{"formula": "HZO", "sg": "Cmmm", "case": "Li(Hf), under the most favourable growth conditions for the dopant, Δμ_Li = -2.77 eV and Δμ_Hf = -9.21 eV relative to the elemental phases", "xc": "r²SCAN with HSE06 band edges + a polaron self-interaction correction", "remark": "the host itself is unstable; the chemical potentials are unsure; not checked against measurements", "formation energy (charge -2, Fermi level at VBM) [eV]": 7.28}
{"formula": "magnesium aluminum oxide spinel", "case": "Ruᵢ, using elemental reference phases for the atomic chemical potentials", "xc": "HSE06 hybrid DFT", "remark": "a lower state may be missing; a hybrid suits this metal reservoir poorly; not checked against measurements", "formation energy (charge -1, Fermi level at VBM) [eV]": 15.17, "formation energy (charge -2, Fermi level at VBM) [eV]": 21.72}
{"formula": "cubic Al₄Sb₃As", "sg": "P4̄3m", "case": "Si(Al), ordered alloy, at the chemical-potential limit that minimizes the defect formation energy, μ_Si = 0 eV and μ_Al = -0.48 eV referenced to the elements", "xc": "r²SCAN+rVV10 with HSE06 band edges", "remark": "not checked against measurements", "formation energy (charge +1, Fermi level at VBM) [eV]": 0.00, "formation energy (EF = Eg/2) [eV]": 0.71}
{"formula": "C-type lanthanum(III) oxide", "case": "Fᵢ, under the most favourable growth conditions for the dopant, Δμ_F = -3.83 eV relative to the elemental phase", "xc": "r²SCAN with HSE06 band edges", "remark": "a lower state may be missing; not checked against measurements", "formation energy (charge -1, Fermi level at VBM) [eV]": 2.08, "formation energy (EF = Eg/2) [eV]": -0.38}
{"formula": "cubic Zn₄SeS₃", "sg": "P4̄3m", "case": "Feᵢ, alloy with ordered site occupancies, growth conditions best suited to forming the defect, μ_Fe − μ_Fe(elemental) = 0 eV", "xc": "r²SCAN with HSE06 band edges", "remark": "a lower state may be missing; an unsure finite-size correction; not checked against measurements", "formation energy (charge +3, Fermi level at VBM) [eV]": -0.41}
{"formula": "GaAlSb2", "sg": "P-4m2", "case": "Pd on Ga's site, an ordered alloy, with the pure elements as reservoirs", "xc": "HSE06 hybrid DFT", "remark": "a hybrid suits this metal reservoir poorly; not checked against measurements", "formation energy (charge -2, Fermi level at VBM) [eV]": 2.64}
{"formula": "cubic InAl₃As₄", "sg": "P4̄3m", "case": "Na(In), ordered alloy, at the chemical-potential limit that minimizes the defect formation energy, μ_Na = -0.92 eV and μ_In = -0.66 eV referenced to the elements", "xc": "r²SCAN with HSE06 band edges", "remark": "not checked against measurements", "formation energy (charge 0, Fermi level at VBM) [eV]": 2.60, "formation energy (charge -2, Fermi level at VBM) [eV]": 4.11, "formation energy (EF = Eg/2) [eV]": 1.96}
{"formula": "zinc-blende boron phosphide", "case": "Auᵢ, using elemental reference phases for the atomic chemical potentials", "xc": "HSE06 hybrid DFT", "remark": "a lower state may be missing; not converged with the cell's size; not checked against measurements", "formation energy (charge -1, Fermi level at VBM) [eV]": 10.88}
{"formula": "zinc-blende CdTe", "sg": "F-43m", "case": "Ir on Cd's site, in the growth that favours it most, with chemical potentials relative to the elements of 0 eV for Ir and -0.52 eV for Cd", "xc": "r²SCAN+rVV10 with HSE06 band edges", "remark": "the defect may not keep this charge in a larger cell; not checked against measurements", "formation energy (charge -2, Fermi level at VBM) [eV]": 6.20}
{"formula": "YAG (yttrium aluminum garnet)", "case": "Gd(Y), under the most favourable growth conditions for the dopant, Δμ_Gd = -8.15 eV and Δμ_Y = -8.43 eV relative to the elemental phases", "xc": "r²SCAN with HSE06 band edges", "remark": "the guest's 4f shell is frozen; not checked against measurements", "formation energy (charge 0, Fermi level at VBM) [eV]": 0.01, "formation energy (EF = Eg/2) [eV]": 0.01}
{"formula": "orthorhombic silicon carbodiimide nitride", "sg": "Aea2", "case": "Feᵢ, using elemental reference phases for the atomic chemical potentials", "xc": "HSE06 hybrid DFT", "remark": "a lower state may be missing; a hybrid suits this metal reservoir poorly; not checked against measurements", "formation energy (charge -2, Fermi level at VBM) [eV]": 11.11, "formation energy (charge -3, Fermi level at VBM) [eV]": 16.73}
{"formula": "monoclinic YAl₃N₄", "sg": "Cm", "case": "Pt(Al), chemically ordered alloy, 2a site, 4 N neighbors, mean bond length 1.95 Å, elemental reservoirs", "xc": "HSE06 hybrid DFT", "remark": "a hybrid suits this metal reservoir poorly; not checked against measurements", "formation energy (charge -1, Fermi level at VBM) [eV]": 7.79, "formation energy (charge -2, Fermi level at VBM) [eV]": 10.38, "formation energy (charge -3, Fermi level at VBM) [eV]": 13.07}
{"formula": "tellurobismuthite (bismuth(III) telluride)", "case": "S(Te), Wyckoff site 6c, coordinated by 3 Bi and 2 Te at an average distance of 3.36 Å, under the growth conditions most favorable for the defect, Δμ_S = -0.35 eV and Δμ_Te = 0 eV relative to the elements", "xc": "r²SCAN+rVV10 with HSE06 band edges", "remark": "not checked against measurements", "formation energy (charge +2, Fermi level at VBM) [eV]": 0.94, "formation energy (charge 0, Fermi level at VBM) [eV]": 0.35, "formation energy (EF = Eg/2) [eV]": 0.35}
{"formula": "monoclinic BiSbTe₃", "sg": "P2/m", "case": "Sn(Sb), ordered alloy, at the chemical-potential limit that minimizes the defect formation energy, μ_Sn = -0.58 eV and μ_Sb = -0.33 eV referenced to the elements", "xc": "r²SCAN+rVV10 with HSE06 band edges + a hydrogenic model with r²SCAN's band mass", "remark": "an unsure finite-size correction; not checked against measurements", "formation energy (charge 0, Fermi level at VBM) [eV]": 0.22}
{"formula": "In3AlAs4", "sg": "P-43m", "case": "interstitial Pt, an ordered alloy, in the growth that favours it most, with chemical potentials relative to the elements of -1.24 eV for Pt", "xc": "r²SCAN+rVV10 with HSE06 band edges", "remark": "a lower state may be missing; the defect may not keep this charge in a larger cell; not checked against measurements", "formation energy (charge +3, Fermi level at VBM) [eV]": 3.11}
{"formula": "cubic Ga₃AlP₄", "sg": "P4̄3m", "case": "Cu(Al), ordered alloy, at the chemical-potential limit that minimizes the defect formation energy, μ_Cu = -0.08 eV and μ_Al = -1.28 eV referenced to the elements", "xc": "r²SCAN with HSE06 band edges", "remark": "not checked against measurements", "formation energy (charge +1, Fermi level at VBM) [eV]": 1.52, "formation energy (charge 0, Fermi level at VBM) [eV]": 1.56, "formation energy (charge -2, Fermi level at VBM) [eV]": 3.27, "formation energy (EF = Eg/2) [eV]": 0.98}
{"formula": "rhombohedral yttrium oxyfluoride", "sg": "R3̄m", "case": "Ir(Y), under the most favourable growth conditions for the dopant, Δμ_Ir = 0 eV and Δμ_Y = -7.77 eV relative to the elemental phases", "xc": "r²SCAN with HSE06 band edges", "remark": "not checked against measurements", "formation energy (charge +3, Fermi level at VBM) [eV]": -2.48, "formation energy (charge +2, Fermi level at VBM) [eV]": -1.59, "formation energy (charge +1, Fermi level at VBM) [eV]": 0.75, "formation energy (charge 0, Fermi level at VBM) [eV]": 3.29, "formation energy (charge -1, Fermi level at VBM) [eV]": 6.41, "formation energy (charge -2, Fermi level at VBM) [eV]": 10.24}
{"formula": "rock-salt PbSe", "sg": "Fm-3m", "case": "C on Pb's site, with the pure elements as reservoirs", "xc": "HSE06 hybrid DFT", "remark": "a lower state may be missing; not checked against measurements", "formation energy (charge +1, Fermi level at VBM) [eV]": 5.02}
{"formula": "tetragonal barium titanium oxide", "case": "K(Ba), using elemental reference phases for the atomic chemical potentials", "xc": "HSE06 hybrid DFT", "remark": "the perfect host is probably unstable at 0 K; not checked against measurements", "formation energy (charge +1, Fermi level at VBM) [eV]": 4.05}
{"formula": "B-niobia", "sg": "C2/c", "case": "Ir(Nb), under the most favourable growth conditions for the dopant, Δμ_Ir = -0.66 eV and Δμ_Nb = -7.36 eV relative to the elemental phases", "xc": "r²SCAN with HSE06 band edges", "remark": "not checked against measurements", "formation energy (charge -2, Fermi level at VBM) [eV]": 6.41, "formation energy (EF = Eg/2) [eV]": 1.48}
{"formula": "cubic GaAl₃P₄", "sg": "P4̄3m", "case": "Pt(Ga), ordered alloy, at the chemical-potential limit that minimizes the defect formation energy, μ_Pt = -1.29 eV and μ_Ga = -0.5 eV referenced to the elements", "xc": "r²SCAN with HSE06 band edges", "remark": "the defect may not keep this charge in a larger cell; an unsure finite-size correction; not checked against measurements", "formation energy (charge +3, Fermi level at VBM) [eV]": 2.60}
{"formula": "luzonite Ga₃AlAs₄", "case": "Ru(Al), ordered alloy, at the chemical-potential limit that minimizes the defect formation energy, μ_Ru = -0.6 eV and μ_Al = -0.88 eV referenced to the elements", "xc": "r²SCAN with HSE06 band edges", "remark": "the defect may not keep this charge in a larger cell; not checked against measurements", "formation energy (charge -3, Fermi level at VBM) [eV]": 7.49}
{"formula": "orthorhombic MgZnO₂", "sg": "Pmc2₁", "case": "N(O), ordered alloy, lattice site 2a, coordination shell Mg ×2, Zn ×2 at avg. 1.98 Å, best-case growth for forming this defect, Δμ(N) = -1.03 eV, Δμ(O) = -3.28 eV w.r.t. the pure elements", "xc": "r²SCAN with HSE06 band edges", "remark": "the host itself is unstable; the chemical potentials are unsure; the defect may not keep this charge in a larger cell; an unsure finite-size correction; not checked against measurements", "formation energy (charge +4, Fermi level at VBM) [eV]": 1.07}
{"formula": "α-germanium", "case": "I(Ge), using elemental reference phases for the atomic chemical potentials", "xc": "HSE06 hybrid DFT", "remark": "an unsure finite-size correction; not checked against measurements", "formation energy (charge -1, Fermi level at VBM) [eV]": 4.53}
{"formula": "galena (lead sulphide)", "case": "Pd(Pb), under the most favourable growth conditions for the dopant, Δμ_Pd = -0.25 eV and Δμ_Pb = -0.64 eV relative to the elemental phases", "xc": "r²SCAN+rVV10 with HSE06 band edges", "remark": "not checked against measurements", "formation energy (charge +2, Fermi level at VBM) [eV]": 2.50, "formation energy (charge 0, Fermi level at VBM) [eV]": 1.51, "formation energy (charge -1, Fermi level at VBM) [eV]": 1.98, "formation energy (charge -2, Fermi level at VBM) [eV]": 2.11, "formation energy (EF = Eg/2) [eV]": 1.30}
{"formula": "triclinic Ge₄Se₃S", "sg": "P1̄", "case": "Sn(S), ordered alloy, at the chemical-potential limit that minimizes the defect formation energy, μ_Sn = -0.47 eV and μ_S = -0.6 eV referenced to the elements", "xc": "r²SCAN+rVV10 with HSE06 band edges", "remark": "a lower state may be missing; not checked against measurements", "formation energy (charge -1, Fermi level at VBM) [eV]": 2.94, "formation energy (charge -2, Fermi level at VBM) [eV]": 3.76, "formation energy (EF = Eg/2) [eV]": 2.22}
{"formula": "Aurivillius-phase SrBi2Ta2O9", "sg": "Cmc21", "case": "interstitial K, in the growth that favours it most, with chemical potentials relative to the elements of -1.97 eV for K", "xc": "r²SCAN with HSE06 band edges", "remark": "a lower state may be missing; not checked against measurements", "formation energy (charge +1, Fermi level at VBM) [eV]": 0.49, "formation energy (EF = Eg/2) [eV]": 2.37}
{"formula": "orthorhombic lead zirconium oxide", "sg": "Pbam", "case": "Nᵢ, under the most favourable growth conditions for the dopant, Δμ_N = -1.03 eV relative to the elemental phase", "xc": "r²SCAN with HSE06 band edges", "remark": "a lower state may be missing; an unsure finite-size correction; not checked against measurements", "formation energy (charge +5, Fermi level at VBM) [eV]": -0.44}
{"formula": "inverse spinel zinc orthostannate", "sg": "P4₁22", "case": "Mg(Zn), Wyckoff site 4a, coordination number 6 with O ligands, mean distance 2.13 Å, optimal growth conditions for this dopant, elemental-referenced chemical potentials -4.95 eV (Mg) and -2.18 eV (Zn)", "xc": "r²SCAN with HSE06 band edges", "remark": "not checked against measurements", "formation energy (charge 0, Fermi level at VBM) [eV]": -0.11, "formation energy (EF = Eg/2) [eV]": -0.11}
{"formula": "cubic Mg₃CdTe₄", "sg": "P4̄3m", "case": "C(Cd), atomically ordered alloy, each species in equilibrium with its pure elemental phase", "xc": "HSE06 hybrid DFT", "remark": "not checked against measurements", "formation energy (charge -2, Fermi level at VBM) [eV]": 11.01}
{"formula": "wurtzite beryllia", "sg": "P6₃mc", "case": "Bi(Be), using elemental reference phases for the atomic chemical potentials", "xc": "HSE06 hybrid DFT", "remark": "not checked against measurements", "formation energy (charge -1, Fermi level at VBM) [eV]": 19.62, "formation energy (charge -2, Fermi level at VBM) [eV]": 27.23, "formation energy (charge -3, Fermi level at VBM) [eV]": 35.06}
{"formula": "cubic Ga₇AlAs₈", "sg": "F4̄3m", "case": "Au(Ga), ordered alloy, lattice site 4a, coordination shell As ×4 at avg. 2.46 Å, best-case growth for forming this defect, Δμ(Au) = 0 eV, Δμ(Ga) = -0.83 eV w.r.t. the pure elements", "xc": "r²SCAN with HSE06 band edges", "remark": "not checked against measurements", "formation energy (charge -1, Fermi level at VBM) [eV]": 2.04, "formation energy (charge -2, Fermi level at VBM) [eV]": 2.99, "formation energy (EF = Eg/2) [eV]": 1.29}